At the GFN1-xTB (tight binding) level, Ni$_{3}$CoSi$_{8}$ (#221) shows a volume of 14.5 Å³/atom.
At the rSCAN level, CuNi (#187) shows an average v$_{F}$ of 3.643 10⁵ m/s.
At the GGA-PBE level, alpha-cristobalite SiO$_{2}$ ([100] axis strained uniaxially by -1.2%) shows a directional harmonic mean hole mass ⟨1/m$_{h}$*⟩⁻¹ of 1.827 m₀.
At the GGA-PBEsol level, TaRb$_{3}$O$_{8}$ (#121) (in the unit cell of K$_{3}$TaO$_{8}$) shows a mean nearest-neighbour (NN) spacing of 1.835 angstrom and an average distance from the Rb site to its first coordination shell of 2.710 angstrom.